formula; space group; functional; average interband contribution to Im(ε) in the 800–2500 nm range
hexagonal TiNiC; P-62m; r²SCAN; 35